DFT results

- a-SiO2 (4.1 F/nm²), etch step (*O)SiF3 + NF3(g) → *ONF2 + SiF4(g) (NF3 breaking the last Si-O back bond; once the site has reacted with 1 HF), at the Si atom initially coordinated to three F at 1.56, 1.57 and 1.57 Å and one O at 1.61 Å, breaking the 1.61 Å bond, 1.45 nm² supercell: r²SCAN+rVV10 (remark: one patch of a glass that a learned potential made; one site of one small amorphous model; the surface is metastable, as it has a lower form; charges from the smooth valence density) Bader charge of the reacting O atom at the transition state -1.42 e, Bader charge of the reacting Si atom at the transition state 3.30 e, Bader charge of the reacting N atom at the transition state 0.94 e, Bader charge of the reacting F atom at the transition state -0.79 e